First-principles data

Compound, Symmetry, Case, Method, Result, experiment
FrFe2Cl7, P2/c, -, r2SCAN+U, crystal density 3.53 g/cm3; decomposition energy (negative if stable) 34 meV atom⁻¹, -
ZnCu3O4, "P-4m2, no. 115", -, r²SCAN, crystal density 6.03 g/cm3; decomposition energy (negative if stable) 31 meV atom⁻¹; cohesive energy (E_coh) 4.02 eV per atom, -
Ni4B3, Pnma, -, r²SCAN, crystal density 7.72 g/cm3; decomposition energy (negative if stable) -19 meV atom⁻¹; cohesive energy (E_coh) 5.59 eV per atom; density of states at the Fermi level 0.39 per eV per atom, "density = 7.55 g/cm³ (o-Ni4B3, orthorhombic)"
AlNi2Si, "P63/mmc, no. 194", -, r²SCAN, crystal density 5.97 g/cm3; cohesive energy (E_coh) 4.98 eV per atom; density of states at the Fermi level 0.266 per eV per atom, -
Al6Ca10Si13N30, "P1, no. 1", -, r²SCAN, crystal density 3.25 g/cm3; decomposition energy (negative if stable) 63 meV atom⁻¹; cohesive energy (E_coh) 5.60 eV per atom, -
MoSr2O4, "Cmce, no. 64", -, r2SCAN+U, crystal density 5.49 g/cm3; decomposition energy (negative if stable) -6 meV atom⁻¹, -
MgNiO3, R-3, -, r²SCAN, crystal density 4.69 g/cm3; cohesive energy (E_coh) 4.72 eV per atom, -
CoCO3F, "P2/c, no. 13", -, r2SCAN+U+rVV10, crystal density 3.78 g/cm3; decomposition energy (negative if stable) 82 meV atom⁻¹, -
Co4Mg3Ge3, "P4/nmm, no. 129", -, r²SCAN, crystal density 5.91 g/cm3; decomposition energy (negative if stable) 5 meV atom⁻¹; cohesive energy (E_coh) 3.75 eV per atom; density of states at the Fermi level 0.47 per eV per atom, -
BaHgSnTe4, P4/nbm, -, r2SCAN+rVV10, crystal density 6.03 g/cm3; decomposition energy (negative if stable) 14 meV atom⁻¹; cohesive energy (E_coh) 3.07 eV per atom, -
V2TiO5, "Cc, no. 9", -, r2SCAN+U, crystal density 4.54 g/cm3; decomposition energy (negative if stable) -8 meV atom⁻¹, "V2TiO5 (berdesinskiite, C2/c): density = 4.536 g/cm³ (from X-ray cell)"
CuVSi2, "P4/nmm, no. 129", -, r²SCAN, crystal density 5.66 g/cm3; decomposition energy (negative if stable) 32 meV atom⁻¹; cohesive energy (E_coh) 4.80 eV per atom; density of states at the Fermi level 0.18 per eV per atom, -
Ga2TiO2, Pmma, -, r²SCAN, crystal density 5.05 g/cm3; decomposition energy (negative if stable) 136 meV atom⁻¹; cohesive energy (E_coh) 5.07 eV per atom; density of states at the Fermi level 0.29 per eV per atom, -
Sn2CrO6, "P21/c, no. 14", -, r2SCAN+U+rVV10, crystal density 6.36 g/cm3; decomposition energy (negative if stable) 38 meV atom⁻¹; density of states at the Fermi level 0.04 per eV per atom, -
ScAg2Cl7, "C2/m, no. 12", -, r2SCAN+rVV10, crystal density 3.44 g/cm3; decomposition energy (negative if stable) 13 meV atom⁻¹; cohesive energy (E_coh) 3.31 eV per atom, -
Mo3Zn8O14, "P3, no. 143", no spin, r²SCAN, crystal density 5.84 g/cm3; cohesive energy (E_coh) 4.49 eV per atom, -